## CoHf6N4 (Cmcm)
r2SCAN meta-GGA results
net spin moment: 0.0 Bohr magnetons per atom